Formula  Symmetry  Theory  Remark  Formation energy [eV per atom]
In₂CuAgS₄  I4̄2m  HSE06 hybrid DFT  -  -0.59
Sr2La4Sn3O2  I4/mmm  r2SCAN meta-GGA  -  -1.68
Pb₆TeSe₃Br₄  P1  r2SCAN meta-GGA  -  -0.85
Hf2ZrC2N  P-3m1  HSE06 hybrid DFT  doubtful: it includes the strain energy of another functional's geometry  -1.36